Simulation summary

Calculations on HfGe5N8 (I-4) with r2SCAN+D3(BJ) yield a directional harmonic mean hole mass ⟨1/m$_{h}$*⟩⁻¹ of 1.128 m_e and a maximum zone-centre vibrational frequency of the computational cell of 884.1 cm^-1.
With r2SCAN meta-GGA, we obtain for ordered NaSn$_{0.5}$Ge$_{0.5}$Cl$_{3}$ (R3, rhombohedral) a directional harmonic mean hole mass ⟨1/m$_{h}$*⟩⁻¹ of 1.862 m_e, a maximum zone-centre vibrational frequency of the computational cell of 295.4 cm^-1 and a ΔH$_{mix}$ relative to NaGeCl$_{3}$ (R3c) and NaSnCl$_{3}$ (R3c) of 2.440 meV/atom.
With v2-sregTM, we obtain for Cs$_{2}$TeBr$_{4}$I$_{2}$ (C2/m, monoclinic) a directional harmonic mean hole mass ⟨1/m$_{h}$*⟩⁻¹ of 1.171 m_e.
Calculations on K$_{2}$TeCl$_{4}$ (I4/mmm, tetragonal) with BEEF-vdW yield a directional harmonic mean hole mass ⟨1/m$_{h}$*⟩⁻¹ of 3.475 m_e, a G$_{VRH}$ of 5.83 GPa, an aggregate Young's modulus Y (VRH) of 15.12 GPa, a C11 of 28.55 GPa and a C12 of 6.87 GPa.
Calculations on ordered Cd$_{0.5}$Mg$_{0.5}$S$_{0.5}$Se$_{0.5}$ (P$\bar{4}$m2, tetragonal) with rev-vdW-DF2 yield a directional harmonic mean hole mass ⟨1/m$_{h}$*⟩⁻¹ of 0.414 m_e.
With DFT (PBEsol), we obtain for CaZn$_{2}$Al$_{2}$Se$_{6}$ (P1, triclinic) a directional harmonic mean hole mass ⟨1/m$_{h}$*⟩⁻¹ of 1.102 m_e, a G$_{VRH}$ of 15.68 GPa, an aggregate Young's modulus Y (VRH) of 41.03 GPa, a Hill-averaged Poisson ratio of 0.309 and a longitudinal sound speed in the polycrystalline material of 3.707 km s⁻¹.
With optB86b-vdW, we obtain for HfSnSSe3 (Cm) a directional harmonic mean hole mass ⟨1/m$_{h}$*⟩⁻¹ of 0.548 m_e.
Calculations on Sr$_{2}$LaFeO$_{6}$ (Fm$\bar{3}$m, cubic) with EV93 (remark: not the ground state; doubtful) yield a directional harmonic mean hole mass ⟨1/m$_{h}$*⟩⁻¹ of 1.909 m_e.
Calculations on LaBiO2Se (P21/m) with r2SCAN+D3(BJ) (remark: doubtful) yield a directional harmonic mean hole mass ⟨1/m$_{h}$*⟩⁻¹ of 1.009 m_e.
Calculations on SrInCuS$_{3}$ (Cmcm, orthorhombic) with DFT-LDA yield a directional harmonic mean hole mass ⟨1/m$_{h}$*⟩⁻¹ of 0.721 m_e, a G$_{VRH}$ of 23.55 GPa, an aggregate Young's modulus Y (VRH) of 63.21 GPa, a Hill-averaged Poisson ratio of 0.342 and a longitudinal sound speed in the polycrystalline material of 4.365 km s⁻¹.
With HLE17, we obtain for ordered Mg$_{0.5}$Zn$_{0.5}$Se (P3m1, trigonal) a directional harmonic mean hole mass ⟨1/m$_{h}$*⟩⁻¹ of 0.510 m_e.
With DFT (PBEsol), we obtain for Cd$_{2}$Sc$_{3}$InO$_{8}$ (R$\bar{3}$m, rhombohedral) (remark: doubtful) a directional harmonic mean hole mass ⟨1/m$_{h}$*⟩⁻¹ of 1.656 m_e.
With DFT (PBEsol), we obtain for CsRb$_{2}$InCl$_{6}$ (R3, rhombohedral) (remark: doubtful) a directional harmonic mean hole mass ⟨1/m$_{h}$*⟩⁻¹ of 6.413 m_e.
With SCAN+rVV10, we obtain for Fr$_{3}$CsAt$_{4}$ (Im$\bar{3}$m, cubic) a directional harmonic mean hole mass ⟨1/m$_{h}$*⟩⁻¹ of 0.829 m_e and a ΔH$_{mix}$ relative to FrAt (Pm$\bar{3}$m) and CsAt (Pm$\bar{3}$m) of 0.730 meV/atom.
Calculations on ordered Sr$_{1.5}$Ca$_{0.5}$SO (Cmmm, orthorhombic) with AM05 yield a directional harmonic mean hole mass ⟨1/m$_{h}$*⟩⁻¹ of 0.796 m_e.
Calculations on Rb$_{2}$SeO$_{2}$F$_{4}$ (I4/mmm, tetragonal) with HSE06 hybrid DFT (remark: doubtful) yield a directional harmonic mean hole mass ⟨1/m$_{h}$*⟩⁻¹ of 7.061 m_e.
With DFT-LDA, we obtain for Ag3VS3Se (R3m) a directional harmonic mean hole mass ⟨1/m$_{h}$*⟩⁻¹ of 0.611 m_e.
With vdW-DF, we obtain for AuBiF$_{4}$ (I4$_{1}$/amd, tetragonal) (remark: doubtful) a directional harmonic mean hole mass ⟨1/m$_{h}$*⟩⁻¹ of 7.001 m_e.
With HSE06 hybrid DFT, we obtain for K$_{2}$HfWO$_{6}$ (Fm$\bar{3}$m, cubic) (remark: doubtful) a directional harmonic mean hole mass ⟨1/m$_{h}$*⟩⁻¹ of 1.504 m_e.
Calculations on ScAlWO$_{6}$ (P$\bar{3}$1c, trigonal) with r2SCAN+D3(BJ) yield a directional harmonic mean hole mass ⟨1/m$_{h}$*⟩⁻¹ of 2.043 m_e.
Calculations on CaAl$_{2}$B$_{2}$O$_{7}$ (R32, rhombohedral) with DFT-LDA (remark: doubtful) yield a directional harmonic mean hole mass ⟨1/m$_{h}$*⟩⁻¹ of 4.245 m_e.
Calculations on Mg$_{3}$BN$_{3}$ (P4/mmm, tetragonal) (started as P4/mmm) with HSE06 hybrid DFT (remark: doubtful) yield a directional harmonic mean hole mass ⟨1/m$_{h}$*⟩⁻¹ of 0.975 m_e.
With r2SCAN meta-GGA, we obtain for RbMg$_{4}$P$_{2}$As (P4/mmm, tetragonal) a directional harmonic mean hole mass ⟨1/m$_{h}$*⟩⁻¹ of 0.893 m_e.
With r2SCAN meta-GGA, we obtain for ScVO$_{4}$ (Cmcm, orthorhombic) (remark: doubtful) a directional harmonic mean hole mass ⟨1/m$_{h}$*⟩⁻¹ of 2.003 m_e.
Calculations on CsK$_{2}$Br$_{3}$ (P$\bar{3}$m1, trigonal) with WC yield a directional harmonic mean hole mass ⟨1/m$_{h}$*⟩⁻¹ of 1.384 m_e.
Calculations on B6N2P2SbAs (P1) with r2SCAN+SOC yield a directional harmonic mean hole mass ⟨1/m$_{h}$*⟩⁻¹ of 0.437 m_e.
With SCAN, we obtain for TaSe$_{2}$H (R3m, rhombohedral) a directional harmonic mean hole mass ⟨1/m$_{h}$*⟩⁻¹ of 0.899 m_e.
Calculations on Ag2CdHfSe2Te2 (Fmm2) with r2SCAN+rVV10 yield a directional harmonic mean hole mass ⟨1/m$_{h}$*⟩⁻¹ of 0.632 m_e.
With r2SCAN meta-GGA, we obtain for Rb$_{3}$InI$_{4}$ (Cmmm, orthorhombic) (remark: doubtful) a directional harmonic mean hole mass ⟨1/m$_{h}$*⟩⁻¹ of 4.252 m_e.
With vdW-DF2, we obtain for NaGaSbH (P3m1, trigonal) a directional harmonic mean hole mass ⟨1/m$_{h}$*⟩⁻¹ of 0.069 m_e.
Calculations on KGeF$_{3}$ (P2$_{1}$/m, monoclinic) with DFT (PBEsol) (remark: doubtful: two programs disagree under PBEsol) yield a directional harmonic mean hole mass ⟨1/m$_{h}$*⟩⁻¹ of 1.599 m_e.
With r2SCAN meta-GGA, we obtain for ordered PbHg$_{0.5}$Zn$_{0.5}$S$_{2}$ (P3m1, trigonal) a directional harmonic mean hole mass ⟨1/m$_{h}$*⟩⁻¹ of 0.388 m_e.